Within DFT-PBEsol, a (11-20)-oriented Cu3NiCo surface (R3m) (slab thickness = 7.4 Å) is found to have a magnetic moment of 0.38 μB per atom. Rh substituting for Pt in TiPtS4 (P-3m1) (1 in 6) was studied in vdW-DF3-opt2 (remark: doubtful: it includes the strain energy of another functional's geometry), where its energy of substitution equals -0.09 eV.